First-principles data

When Br loss from SiBr₂Cl* to give SiBrCl* and Br* on the Si-terminated (210) facet of TiSi (axis convention b < c < a) is calculated with r2SCAN+rVV10//rev-vdW-DF2 (remark: the same calculation in rev-vdW-DF2 missed its lab check), the activation energy from the adsorbed reactant is 0.11 eV.
We ran r²SCAN on In incorporated on the Al sublattice (In(Al)) in B2 ruthenium aluminide (remark: not checked against measurements) and found that its relaxation volume ΔV_rel is 6.9 Å3, its slope of the defect formation energy versus biaxial strain in the (001) plane (tensile positive) is -102 meV/% and its ∂E_form/∂ε for [100] uniaxial loading with free lateral relaxation, tensile strain positive is -35 meV/%.